| Compound | Space group | Theory | Shear modulus (Hill average) [GPa] | Young's modulus (Hill average) [GPa] | Elastic constant C11 [GPa] | Elastic constant C12 [GPa] | Elastic constant C13 [GPa] | Elastic constant C33 [GPa] |
|---|---|---|---|---|---|---|---|---|
| hexagonal YGaO3 | P63cm | DFT (r2SCAN) | 80.15 | 208.4 | 239.2 | 111.0 | 144.4 | 317.5 |